Computed values

Calculations on a sheet of Nb₃Cl₈ with DFT (LDA) yield a mean nearest-neighbour distance of 2.433 Å, a thickness d from the bottommost to the topmost atom of 3.407 Å, a lattice parameter a of 6.588 Å and a mean first-shell distance at the Cl site of 2.451 Å.